Computed values

amorphous mixed oxide of indium, gallium and zinc in the atomic proportions 2:1:1, In atom (bonded to 6 O; 3.87 Å from the defect) at two interstitial H from a split H2 (charge 0; as one H on metal and a hydroxyl; the metals nearest to either H are In at 1.7 Å, Zn at 2.5 Å, Ga at 2.6 Å, In at 2.6 Å and Ga at 3.0 Å) | HSE06 on r2SCAN geometries (remark: such values missed their lab check, which had only other elements; a learned potential made the glass; the structure isn't a minimum in HSE06) | QCC C_Q for In-115 164 MHz
In-Ga-O in the amorphous phase (In:Ga at. ratio 1:1), In atom (bonded to 6 O; 3.56 Å from the defect) at an O vacancy holding one H (charge -1; as H on metal; the missing O was bonded to 1 In and 3 Ga; nearest metals In at 1.5 Å, Ga at 1.7 Å, Ga at 2.1 Å, Ga at 2.7 Å and Ga at 3.0 Å) | LAK on r2SCAN geometries (remark: such values missed their lab check, which had only other elements; a learned potential made the glass; metals trap two of the electrons, and in HSE06 such forms are almost never as stable as charge +1; includes a lasting rearrangement of the glass) | QCC C_Q for In-115 170 MHz
amorphous mixed oxide of indium, gallium and zinc in the atomic proportions 2:1:3, In atom (neighbours O at 2.12, 2.17, 2.18 and 2.29 Å; H at 1.82 Å; nearest metal Zn at 2.99 Å; 1.82 Å from the defect) at an O vacancy holding two H (charge 0; as two H on metals; the missing O was bonded to 3 In and 1 Zn; nearest metals In at 2.0 Å, Zn at 2.3 Å, In at 2.5 Å, In at 2.5 Å and Zn at 2.6 Å) | LAK on r2SCAN geometries (remark: such values missed their lab check, which had only other elements; a learned potential made the glass) | QCC C_Q for In-115 214 MHz | electric field gradient asymmetry parameter 0.86
amorphous mixed oxide of indium, gallium and zinc in the atomic proportions 2:1:2, In atom (bonded to 5 O at 2.08 to 2.30 Å), melt-quench model no. 5, without defects | r²SCAN (remark: such values missed their lab check, which had only other elements; a learned potential made the glass) | QCC C_Q for In-115 243 MHz | electric field gradient asymmetry parameter 0.56